DFT results

| Compound | Space group | Functional | Result |
|---|---|---|---|
| Ta8Al7 | P42/mnm | r2SCAN meta-GGA | total DOS at the Fermi energy calculated with SOC 0.57 per eV per atom; atomization energy per atom with SOC 5.93 eV per atom |
| SnTaV2O8 | Cmmm | r2SCAN+U | ε1 at 633 nm 6.3; absorptive part ε2 of the complex permittivity for 633 nm light 0.55 |